{"compound": "Ga2BAs2Sb", "space_group": "Imm2", "method": "LDA", "electron band mass [m_0]": 0.17}
{"compound": "BaLaAgS3", "space_group": "Cmcm", "method": "PBEsol+D3(BJ)", "electron band mass [m_0]": 0.86}
{"compound": "Sr2LiO6I", "space_group": "R-3", "method": "PBEsol", "electron band mass [m_0]": 0.70}
{"compound": "ordered CdBr0.5Cl2.5", "space_group": "C2", "method": "PBEsol", "electron band mass [m_0]": 1.40}